Computed values

hexagonal YGaO<sub>3</sub> (space group P6<sub>3</sub>cm) by MS-B86bl -> computed widest gap near the Fermi level 3.464 eV, computed gap between filled and empty levels 3.464 eV